Calculated properties

Formula  Symmetry  Case  Theory  Mean outward shift of the defect site's first shell of neighbours [Å]  Largest shift of a host atom [Å]
Ti2Cr2C3N  R-3m  neutral C vacancy (next to 6 Cr), 32-atom cell  DFT-r2SCAN  0.070  0.081